First-principles data

With PET-OMAD-S (machine-learned potential), we obtain for hexagonal Zr5TaC2N4 (P-6m2) an elastic modulus C44 of 126.1 GPa, a VRH Poisson's ratio of 0.241, a v_L (polycrystal) of 7.087 km/s, a transverse sound velocity v_t of the polycrystalline aggregate of 4.139 km/s and a Debye temperature from elastic constants of 600.2 K.
With LDA, we obtain for tetragonal Zn4SSe2Te (I-42m) a hole conductivity effective mass (directional harmonic mean) of 0.252 m_e, a VRH shear modulus G of 31.38 GPa, a Hill-averaged Young's modulus of 81.92 GPa, an elastic modulus C11 of 96.67 GPa and an elastic modulus C12 of 56.41 GPa.
With r2SCAN, we obtain for tetragonal Ti2VSi2 (P4/mbm) (ε_[110] = +0.5%, uniaxial) a cell volume per atom of 14.5 Å3/atom.
With r2SCAN, we obtain for cubic AlIn3Te4 (Pm-3m) (remark: doubtful) an electronic density of states near the Fermi level (within about 0.2 eV) of 0.374 states/eV per atom.